compound, space group, system, functional, result
Na2PdC2, P-3m1, +1.2% biaxial strain in the (0001) plane, PBEsol, energy difference ΔE with respect to the unstrained lattice 0.942 meV/atom; average in-plane stress (tensile positive) 0.752 GPa
ordered Ge0.5Si0.5O2, P2_1/c, under uniaxial strain of +0.5% in the [100] direction, PBE, energy difference ΔE with respect to the unstrained lattice 0.211 meV/atom; uniaxial stress (tension positive) 1.549 GPa
ordered In0.2Ga0.8As, I-4m2, "-3% biaxial strain in (110), no Poisson relaxation", SevenNet-l3i5 (machine-learned potential), energy difference ΔE with respect to the unstrained lattice 18.78 meV/atom; average in-plane stress (tensile positive) -4.239 GPa
CuSnO2, -, "atomically thin sheet, uniaxial strain of +1% parallel to the shortest primitive vector", PBEsol, energy difference ΔE with respect to the unstrained lattice 0.534 meV/atom